Computed values

crystal	symmetry	system	theory	remark	axial hyperfine parameter b for ¹⁸³W (with A∥ = a + 2b) [MHz]
ordered Hf0.5Zr0.5O2	Pc	W(Hf)-Mg(Hf) associate, polar orthorhombic phase, Hf and Zr in alternate (001) planes, charge +1, spin 1/2, about C1 symmetry, nucleus: W with 7 O at 1.77 to 2.27 Å, part of the defect, 3.77 Å from the atom with the most spin	r2SCAN on HSE06 geometries	transition-metal guests' couplings missed their lab check; the isotropic part lacks core polarization; in a test radical the isotropic part was over 25% off the all-electron value	-0.12
C	Fd-3m	W on C's site, charge +1, spin 1/2, about D2d symmetry, nucleus: W with 12 C at 1.86 to 2.60 Å, part of the defect and with the most spin	r2SCAN on HSE06 geometries	transition-metal guests' couplings missed their lab check; the orbital term is left out, and may be large; the isotropic part lacks core polarization; in a test radical the isotropic part was over 25% off the all-electron value	-22.4